[DFT-PBEsol] Cd2Sn2As2BiSb in C2, P = 2 GPa: lowest optical phonon frequency at Γ (imaginary shown as negative) = 22.49 cm-1
[DFT-r2SCAN] BaRhNiGa2 in I-4m2: bulk resistivity at room temperature = 27 micro-ohm cm
[DFT-r2SCAN] ScBr2Cl in P1 (remark: doubtful: it includes the strain energy of another functional's geometry): formation energy = -2.2 eV atom⁻¹
[DFT-r2SCAN] Ba2BiTaO6 in R-3, -1% biaxial strain in the (10-10) plane: lattice constant c = 14.57 Å, volumetric mass density = 8.083 g/cc, mean NN distance = 2.170 Å, shortest center-to-vertex distance in the O coordination polyhedron = 1.990 Å, longest O bond length in the first coordination shell = 1.995 Å, strain along the (10-10) plane normal = 1.048 %
[DFT-r2SCAN] KRb3Ge2As4 in Cm: formation energy = -0.5 eV atom⁻¹
[rVV10] WSCl4 in P-1, at 1.5 GPa (remark: without LO-TO splitting): highest phonon wavenumber at q = 0 (without LO–TO splitting) = 542 cm-1
[mBEEF] MgBe2ZnSe4 in P-42m: average volume per atom = 21 A^3/atom
[DFT (LDA)] NaRb2TeF in P4/mmm: harmonic mean of the directional hole effective masses = 0.491 m_e
[DFT-PBEsol] B-Ta2O5 in C2/c: formation energy = -2.9 eV atom⁻¹; vs experiment: Ta2O5 (phase not stated): formation enthalpy = -2060 kJ/mol
[r²SCAN+rVV10] Al3Cu2 in I4/mmm, P = 4 GPa: calculated bandgap = 0.0 eV
[AM05] MnCo2Ge in Fm-3m, P = 10 GPa (remark: without LO-TO splitting): highest phonon wavenumber at q = 0 (without LO–TO splitting) = 299 cm-1
[DFT-r2SCAN] Cs6Br5Cl in P-62m: volumetric mass density = 3.571 g/cc, mean NN distance = 3.593 Å, lattice parameter along the a axis = 8.664 Å, lattice constant c = 8.817 Å, mean interatomic distance between chlorine and its 6 nearest neighbouring atoms = 3.557 Å, mean interatomic distance between bromine and its 6 nearest neighbouring atoms = 3.649 Å
[DFT-HSE06] Cd3In2GaP3Se3 in Cm, at 3 GPa: calculated minimum direct energy gap = 1.638 eV
[r²SCAN+rVV10] NiCuC4N4 in Cmcm (remark: doubtful): harmonic mean of the directional hole effective masses = 3.002 m_e
[DFT-PBEsol] LaPdZnGe2 in I-4m2, (110)-plane biaxial strain: +2%, cell clamped out of plane (remark: without LO-TO splitting): highest phonon wavenumber at q = 0 (without LO–TO splitting) = 216 cm-1
[HSE06+D3(BJ)] ZrMo2S8 in C2/m (remark: without LO-TO splitting): highest phonon wavenumber at q = 0 (without LO–TO splitting) = 512 cm-1